First-principles data

(2×2)-O/Ru(0001) (0.25 ML, hcp hollow), surface Ru atom (bonded to O and 9 Ru, and to Pt of the adsorbate; 1.1 Å below the adsorbate-free surface's top heavy atom; one of 3 alike) beside intact adsorbed Pt(MeCp)Me3, areal coverage of 0.99 per square nanometer; PBEsol ΔSCF on r²SCAN+rVV10 geometries (remark: its lab check passed, but had no case like this; partly dissociated, with a bond stretched by over 18%); core-level Ru 3d5/2 binding energy (from the Fermi level, calibrated to one measured line) 280.10 eV; core-level Ru 3d5/2 binding-energy shift (relative to the substrate's own line) 0.11 eV